- O vacancy with added NH near the a-SiO2/a-InGaZnO4 interface, 6.4 Å into the amorphous InGaZnO4 from interface 1: TASK (remark: one site in one model; one charge is only metastable; the glass itself may hold the carrier; the same calculation in HSE06 missed its lab check) transition level above valence band of amorphous InGaZnO4 (+1/0) -0.01 eV
- gaseous SiCpH, name: (cyclopentadienyl)hydridosilicon: ωB97M-V//ωB97X-D3(BJ) ground-state spin multiplicity 1
- molybdenum monocarbide (MoC) (space group P-6m2, #187), vacancy-assisted Co migration, on Mo's site, paired with a vacancy of Mo, rich limits set by the pure elements or spontaneous vacancies, ignoring other compounds: PBEsol on r2SCAN geometries (remark: the same calculation in r2SCAN missed its lab check; diffusion in real samples may be far faster) activation energy of diffusion with equilibrium vacancies (Mo-rich) 9.04 eV, activation energy of diffusion with equilibrium vacancies (C-rich) 8.59 eV
- silanol-terminated SiO2 (α-cristobalite, (101) face) with 4.9 single ≡Si–OH sites per nm², C atom (in a molecule with no bond to the surface; bonded to 2 C and N) of intact adsorbed aniline, coverage 0.61 per nm²: HSE06 ΔSCF on r2SCAN+rVV10 geometries (remark: its lab check passed, but had no case like this) core-level C 1s binding energy (from the vacuum level of the adsorbate-free surface, calibrated to one measured line) 291.61 eV
- CoCl2(10-14) carrying one additional CoCl2 formula unit, reaction Co* + 2 Cl* → CoCl2(g) at the added Co atom (originally bonded to 4 Cl), 1.49 nm² cell: HSE06-D3(BJ)//r2SCAN+rVV10 (remark: not checked against measurements) desorption energy of the etch product 1.43 eV
- Rh(CH3NC(CH2)NCH3)(CO)2 adsorbed on Si-terminated MnP-type RhSi(011) (axes b < a < c): rev-vdW-DF2 shortest bond from adsorbate Rh to surface Si 2.40 Å, shortest bond from adsorbate Rh to surface Rh 2.79 Å, shortest bond from adsorbate C to surface Si 1.96 Å, shortest bond from adsorbate N to surface Si 1.83 Å, shortest bond from adsorbate C to surface Rh 2.05 Å, C-C bond length within the adsorbate 1.49 Å
- loss of one H atom from adsorbed CHNH to the Ni(111) surface, leaving CNH* and H*: rev-vdW-DF2 (remark: not checked against measurements) reaction energy (each species adsorbed separately) -0.16 eV
- amorphous In-Ga-Zn-O (In:Ga:Zn = 2:1:3), Zn atom (bonded to 4 O; 3.63 Å from the defect) at an O vacancy (charge 0; the missing O was bonded to 2 In, 1 Ga and 1 Zn; nearest metals In at 1.9 Å, In at 2.2 Å, Ga at 2.4 Å, Zn at 3.0 Å and Zn at 3.4 Å): r2SCAN (remark: not checked against measurements; a learned potential made the glass; includes a lasting rearrangement of the glass; with the core hole its sign may differ) initial-state Zn 1s binding-energy shift (relative to its element's mean in the defect-free film) 0.10 eV, initial-state Zn 1s binding-energy shift (relative to the same atom without the defect) 0.06 eV